{"compound": "single H at an O vacancy in amorphous In-Ga-Sn-Zn-O with atomic ratio In:Ga:Sn:Zn = 2:1:1:2", "system": "mean across sites", "method": "HSE06 (relaxed in HSE06)", "remark": "a learned potential made the glass; not checked against measurements; the RPA puts such levels lower in energy; some of its traps are shallow in r2SCAN, and may ionise in a larger cell; at some sites another trap is over 1 eV lower", "transition level below conduction band (+1/-1) [eV]": -0.76, "transition level below conduction band (+1/-1, after any downhill hop at each charge) [eV]": -0.82}
{"compound": "amorphous In-Ga-Zn-O (In:Ga:Zn = 1:4:1)", "system": "O atom (bonded to 1 In, 1 Ga and 1 Zn; 2.78 Å from the defect) at interstitial H (charge -1; as H on metal; nearest metals Ga at 1.8 Å, In at 1.9 Å, Ga at 2.8 Å, Ga at 3.0 Å and Zn at 3.2 Å)", "method": "HSE06 on r²SCAN geometries", "remark": "such values missed their lab check; a learned potential made the glass; usually not the lowest form at this charge", "quadrupole coupling C_Q of ¹⁷O [MHz]": 5.23}